Computed values

With HISS, we obtain for interstitial H near the a-Al₂O₃/a-In₃GaZn₂O₈ interface (0.2 Å into the amorphous Al2O3 from interface 2, bonded to 1 O at charge +1, bonded to 1 Ga at charge -1) (remark: one site in one model; one charge is only metastable; the same calculation in HSE06 missed its lab check) a (+1/-1) charge transition level above the VBM of amorphous In₃GaZn₂O₈ of 3.91 eV.

With DFT (r2SCAN), we obtain for interstitial H near the a-HfO₂/a-In₃GaZn₂O₈ interface (0.1 Å into the amorphous HfO2 from interface 2, bonded to 1 O at charge +1, bonded to 1 Hf + 1 In at charge -1) (remark: one site in one model; one charge is only metastable; the same calculation in HSE06 missed its lab check) a (+1/0) charge transition level above the VBM of amorphous In₃GaZn₂O₈ of 4.32 eV.